Computed values

Within PBEsol+DMFT, hexagonal CGaNbTi (space group P6_3mc, no. 186) is found to have a max. long-lived d moment (PM state) of 0.053 μB, an instantaneous d-shell moment (maximum over sites) of 1.691 μB and a quasiparticle mass renormalization of 1.092.
Within GGA-PBEsol, tetragonal GaInNi2 (space group P4/mmm, no. 123) is found to have a lowest zone-center optical phonon frequency (negative if imaginary) of 108.2 cm^-1, a phonon contribution to the basal-plane electrical resistivity at 300 K of 9.741 μΩ cm, an e-ph resistivity at 300 K (I ∥ c) of 11.58 μΩ cm, an electron-phonon coupling constant λ of 0.392 and an average distance an electron travels between collisions at 300 K of 10.30 nm.